Simulation summary

gaseous HgI2 in the saturated vapor over solid HgI2, layered P42/nmc phase, primitive cell with Z = 8
functional: PBE0-D4//rev-vdW-DF2
remark: the same calculation in rev-vdW-DF2 missed its lab check on differences between like compounds; melting and decomposition are ignored
gas-phase mole fraction at the 1 Torr saturation temperature: 1

gaseous OsC10H17 in the saturated vapor over solid Os2(C5Me5)2H4, P2/c phase, molecular solid, 2 formula units in each primitive cell
functional: rev-vdW-DF2
remark: this method missed its lab check on differences between like compounds; melting and decomposition are ignored; this method overstates metal-organics' vapor pressures, on average over tenfold; a very soft mode may overstate the entropy and pressure; this functional's sublimation energies depend on the pseudopotentials
gas-phase mole fraction at the 1 Torr saturation temperature: 7.7e-23

gaseous BiBr3 in the saturated vapor over solid BiBr3, layered C2/m phase, primitive cell with Z = 2
functional: r2SCAN-D4//rev-vdW-DF2
remark: the same calculation in rev-vdW-DF2 missed its lab check on differences between like compounds; melting and decomposition are ignored
gas-phase mole fraction at the 1 Torr saturation temperature: 1

gaseous Cd2Br4 in the saturated vapor over solid CdBr2, layered P63mc phase, primitive cell with Z = 2
functional: PBE0-D4//rev-vdW-DF2
remark: the same calculation in rev-vdW-DF2 missed its lab check on differences between like compounds; melting and decomposition are ignored
gas-phase mole fraction at the 1 Torr saturation temperature: 0.0044

gaseous MgC11H21NO3 in the saturated vapor over solid Mg2(dmamp)2(acac)2, P-1 phase, molecular solid, 1 formula unit in each primitive cell
functional: r2SCAN+rVV10//rev-vdW-DF2
remark: the same calculation in rev-vdW-DF2 missed its lab check on differences between like compounds; melting and decomposition are ignored
gas-phase mole fraction at the 1 Torr saturation temperature: 1.1e-07

gaseous Ga2(C4H11OSi)2(CH2SiMe3)4 in the saturated vapor over solid Ga2(C4H11OSi)2(CH2SiMe3)4 (C4H11OSi has SMILES C[Si](C)(C)C[O-], CH2SiMe3 has SMILES C[Si](C)(C)[CH2-]), P-1 phase, molecular solid, 2 formula units in each primitive cell
functional: rev-vdW-DF2
remark: this method missed its lab check on differences between like compounds; melting and decomposition are ignored; this method overstates metal-organics' vapor pressures, on average over tenfold; this functional's sublimation energies depend on the pseudopotentials
gas-phase mole fraction at the 1 Torr saturation temperature: 0.96

gaseous Ba2(C9H19N4)4 in the saturated vapor over solid Ba2(C9H19N4)4 (C9H19N4 has SMILES CC(=CC(C)=NN(C)C)[N-]N(C)C), P-1 phase, molecular solid, 1 formula unit in each primitive cell
functional: PBE0-D4//rev-vdW-DF2
remark: the same calculation in rev-vdW-DF2 missed its lab check on differences between like compounds; melting and decomposition are ignored; this method overstates metal-organics' vapor pressures, on average over tenfold; a very soft mode may overstate the entropy and pressure
gas-phase mole fraction at the 1 Torr saturation temperature: 9e-05

gaseous Hf2(acac)2(OiPr)6 in the saturated vapor over solid Hf2(acac)2(OiPr)6, molecular crystal, space group P-1, 1 formula unit per primitive cell, hypothetical packing copied from the Zr analogue
functional: PBE0-D4//rev-vdW-DF2
remark: the same calculation in rev-vdW-DF2 missed its lab check on differences between like compounds; melting and decomposition are ignored; this method overstates metal-organics' vapor pressures, on average over tenfold
gas-phase mole fraction at the 1 Torr saturation temperature: 1

gaseous Ho(O2CtBu)3 in the saturated vapor over solid Ho(O2CtBu)3, chain structure, space group P63/m, an ordered model of a disordered crystal
functional: PBE0-D4//rev-vdW-DF2
remark: the same calculation in rev-vdW-DF2 missed its lab check on differences between like compounds; melting and decomposition are ignored; this method overstates metal-organics' vapor pressures, on average over tenfold; the volume may be wrong, to judge by measurements; a very soft mode may overstate the entropy and pressure
gas-phase mole fraction at the 1 Torr saturation temperature: 0.92